DFT results

Within DFT-LDA, a freestanding sheet of TiGePTe2 (space group R3m) (2 ML) is found to have a density of states within about 0.2 eV of the Fermi level of 0.439 states/eV per atom. the rock-salt niobium(IV) carbide (001) surface (slab thickness = 17.9 Å) was studied in GGA-PBE, where its density of states within about 0.2 eV of the Fermi level equals 0.397 states/eV per atom. Within r²SCAN, the (010) surface of TaNb3AsP3 (space group Cm) (5.0 Å film) is found to have a density of states within about 0.2 eV of the Fermi level of 0.713 states/eV per atom. the ScAg2 (001) surface (space group I4/mmm) (slab thickness = 9.0 Å) was studied in DFT-LDA, where its density of states within about 0.2 eV of the Fermi level equals 0.959 states/eV per atom.